Simulation summary

According to r²SCAN, Sr6Nb7O21 in R-3 has a net magnetic moment of 0.0 μB per atom.
At the r²SCAN level, TiNiB3 in Cmcm (remark: the magnetic order is undecided) shows a net magnetic moment of 0.1 μB per atom.
According to HSE, CdP2 in Pna21 has a net magnetic moment of 0.0 μB per atom.
According to r2SCAN+rVV10, Tl2Hg3Te4 in C2/c has a net magnetic moment of 0.0 μB per atom.
At the r²SCAN level, WGe2 in I4/mmm shows a net magnetic moment of 0.0 μB per atom.
According to r²SCAN, ZnIn2O4 in Imma has a net magnetic moment of 0.0 μB per atom.
At the r²SCAN level, VPt4 in I4/m shows a net magnetic moment of 0.0 μB per atom.
According to r²SCAN, ScNiGa2 in Cmcm has a net magnetic moment of 0.0 μB per atom.
At the r²SCAN level, Ba2P7I in P2_1/m shows a net magnetic moment of 0.0 μB per atom.
At the r2SCAN+rVV10 level, Cu2ZnSiTe4 in I-4 shows a net magnetic moment of 0.0 μB per atom.
According to r²SCAN, Sc2Ge2O7 in Fd-3m has a net magnetic moment of 0.0 μB per atom.
According to r²SCAN, ThFe3Al2 in Cmmm has a net magnetic moment of 1.2 μB per atom.
At the r2SCAN+rVV10 level, BaB2Se4 in Cccm shows a net magnetic moment of 0.0 μB per atom.
At the HSE level, stannite-type CuZn2GaSe4 shows a net magnetic moment of 0.0 μB per atom.
According to r²SCAN, Ba6N3H2Br in P-3m1 has a net magnetic moment of 0.0 μB per atom.
At the r²SCAN level, Co10RuB3 in Fm-3m shows a net magnetic moment of 1.0 μB per atom.